{"formula": "tetragonal SrTiO₃(001) with a TiO₂ top layer, initially bare, after 14.9 HCl per nm² are adsorbed", "case": "removal of one surface atom as H2O(g), 1.21 nm² cell", "xc": "rev-vdW-DF2//r²SCAN+rVV10", "remark": "not checked against measurements; a rebuilt layer, which a real surface needn't reach; an upper bound", "minimum removal energy over the sites sampled, any ligands coming from the surface [eV]": 0.79}
{"formula": "hexagonal 4H-SiC(11-20), initially bare, with S adsorbed at 3.7 per nm²", "case": "removal of one surface atom as CS2(g), 1.07 nm² cell", "xc": "HSE06//r²SCAN+rVV10", "remark": "not checked against measurements; an upper bound", "minimum removal energy over the sites sampled, any ligands coming from the surface [eV]": 5.28}
{"formula": "Ge(110), H-capped at every top Ge atom, with Cl in place of 2.2 H per nm²", "case": "removal of one surface atom as GeCl2(g), 1.36 nm² cell", "xc": "r²SCAN+rVV10", "remark": "not checked against measurements; an upper bound", "minimum removal energy over the sites sampled, any ligands coming from the surface [eV]": 4.10}
{"formula": "originally adsorbate-free Si(111) in the (2×2) adatom/rest-atom reconstruction, with 11.7 I nm⁻² added by adsorption", "case": "removal of one surface atom as SiI3(g), 1.53 nm² cell", "xc": "HSE06//r²SCAN+rVV10", "remark": "not checked against measurements; a rebuilt layer, which a real surface needn't reach; an upper bound", "minimum removal energy over the sites sampled, any ligands coming from the surface [eV]": 0.21}